Compound  Space group  Method  V/N [Å^3/atom]
TaNbSb2  Imm2  GGA-PBEsol  20.6